DFT results

[optB86b-vdW] Cs₂PdTl₂ [I4/mmm, no. 139]: mass density = 7.09 g/cc, energy above the convex hull of competing phases = 74 meV/atom, DOS at EF = 0.74 per eV per atom
[HSE06 hybrid DFT] In₈Ga₇Al₁₆IrO₄₈ [P2, no. 3]: mass density = 5.02 g/cc
[r2SCAN meta-GGA] RbTi₂O₄ [P1̄, no. 2]: mass density = 4.16 g/cc, energy above the convex hull of competing phases = 20 meV/atom, cohesive energy of the solid = 6.06 eV atom⁻¹
[r2SCAN meta-GGA] TaWC₂ [P6₃/mmc, no. 194]: mass density = 15.11 g/cc, energy above the convex hull of competing phases = 193 meV/atom, cohesive energy of the solid = 8.03 eV atom⁻¹, DOS at EF = 0.44 per eV per atom
[r2SCAN meta-GGA] RbAgHfSeS2 [P21/m]: mass density = 5.63 g/cc, energy above the convex hull of competing phases = -12 meV/atom, cohesive energy of the solid = 4.43 eV atom⁻¹
[r2SCAN meta-GGA] Sc₂Ni₇ [R3̄m, no. 166]: mass density = 7.24 g/cc, energy above the convex hull of competing phases = 2 meV/atom, cohesive energy of the solid = 4.87 eV atom⁻¹, DOS at EF = 0.75 per eV per atom
[r2SCAN meta-GGA] Lu₆Os₆Ga₁₆Si [R3m, no. 160]: mass density = 11.06 g/cc, energy above the convex hull of competing phases = 54 meV/atom, cohesive energy of the solid = 4.80 eV atom⁻¹, DOS at EF = 0.35 per eV per atom
[r2SCAN meta-GGA] Ag₁₂RuO₄(PO₄)₃ [F222, no. 22]: mass density = 6.52 g/cc, cohesive energy of the solid = 4.01 eV atom⁻¹